Simulation summary

TPSS gives H₃LuO₃ [P6₃] (remark: doubtful: the cell may not be fully relaxed) an electron band mass of 0.46 mₑ.